Calculated properties

LDA run on ScMn2AlC [No. 123], ferromagnetic configuration finished: volume = 12.2 Å³/atom